Rh4Sc (space group C2/m, No. 12), Lu_Sc, 1/6 substitution; r2SCAN+SOC; energy of substitution 0.3 eV
TaTiO4 (space group P2_1/c, No. 14), neutral V_Ti, supercell size: 36 atoms; HISS (remark: doubtful: the run may have ended in a false, metastable or unconverged electronic or spin state); maximum local spin moment 0.721 Bohr magnetons